Al2 Ba1 O6 Sn1 [R32], under 6 GPa pressure | DFT-PBEsol (remark: doubtful: the gap is so narrow that the bands may be inverted) | hole mass (harmonic mean over directions): 0.959 m_e
t-ZrO$_2$, (110)-plane biaxial strain: -1% | DFT-PBEsol | strain normal to the (110) plane: 0.413 %